Computed values

| Formula | Symmetry | System | Theory | Remark | Result |
|---|---|---|---|---|---|
| Ag<sub>2</sub>Nb<sub>3</sub> | I4/mmm, tetragonal | - | DFT (PBEsol) | - | density of states within about 0.2 eV of the Fermi level 0.650 states/eV per atom; shear modulus (Hill average) 63.38 GPa; Young's modulus (Hill average) 168.4 GPa; elastic constant C11 234.8 GPa; elastic constant C12 141.8 GPa; elastic constant C13 121.2 GPa |
| WMoAl2N4 | P3m1 | (11-20) surface, 4.5 Å film | r²SCAN+SOC | - | electron affinity 3.37 eV |
| Cd5HgS3Te2Se | Cm | - | Stillinger-Weber (force field) | - | bulk modulus 53 GPa |
| Ga<sub>2</sub>Sc<sub>6</sub>O | Fm-3m, cubic | neutral N interstitial defect, 36-atom cell, chemical potentials of the pure elements | DFT (PBEsol) | - | defect formation energy -5.19 eV |
| NiC<sub>4</sub>N<sub>2</sub>H<sub>8</sub>O<sub>4</sub> | C2/m, monoclinic | ultrathin sheet, 1-layer | rVV10 | - | electron affinity 3.68 eV |
| Li2CaMgBr6 | R3 | - | DFT (r2SCAN) | - | hole mass (harmonic mean over directions) 1.017 m_e |
| Al<sub>2</sub>ScSi<sub>2</sub> | P-3m1, trigonal | (0001) facet, t<sub>film</sub> = 18.5 Å | HSE12 | - | density of states within about 0.2 eV of the Fermi level 0.336 states/eV per atom |
| AuCo<sub>2</sub>Te<sub>4</sub> | I4<sub>1</sub>/amd, tetragonal | substitutional Br impurity at the Te site, on 1 of 16 sublattice sites | vdW-DF3-opt1 | - | density of states within about 0.4 eV of the Fermi level 0.455 states/eV per atom |
| Ge7Si5 | Pm | neutral Ge vacancy (site 1 of 7), 24-atom cell | MS2 | - | calculated gap between filled and empty levels 0.000 eV |
| GaZn<sub>2</sub>Ti<sub>3</sub> | C2/m, monoclinic | substitutional Al impurity at the Ga site, on 1 of 6 sublattice sites | DFT-LDA | doubtful: it includes the strain energy of another functional's geometry | substitution energy 0.34 eV |
| PtCoGe<sub>4</sub> | R-3m, rhombohedral | substitutional Ga impurity at the Pt site, on 1 of 4 sublattice sites | hybrid DFT (HSE06) | - | density of states within about 0.4 eV of the Fermi level 0.282 states/eV per atom |
| brucite-type H<sub>2</sub>CoO<sub>2</sub> | - | ultrathin sheet, 2L | r²SCAN+rVV10 | - | height between the outermost atoms 8.594 Å; mean spacing of the layers 4.551 Å |